Crystal & Space group & Theory & Formation energy per atom [eV/atom] \\
\hline
orthorhombic Na$_3$Fe$_2$S$_4$ & #65 & DFT (PBEsol) & -0.72 \\